Simulation summary

Formula; System; Theory; Remark; Initial-state chemical shift of the Ga 1s binding energy from its mean in the defect-free film [eV]; Initial-state ΔBE(Ga 1s) vs. the same atom without the defect [eV]
InGaZnO4 in the amorphous phase; "Ga atom (bonded to 4 O; 3.19 Å from the defect) at interstitial H (charge -1; as a hydroxyl; nearest metals Zn at 2.3 Å, Ga at 2.5 Å, Zn at 2.8 Å, Ga at 2.9 Å and Ga at 3.2 Å)"; r2SCAN meta-GGA; "not checked against measurements; a learned potential made the glass; it may ionize in a larger cell; metals trap two of the electrons, and in HSE06 such forms are almost never as stable as charge +1; includes a lasting rearrangement of the glass; without the cell's charged background, about 0.2 eV higher per unit of positive charge; with the core hole its sign may differ"; 0.13; -0.15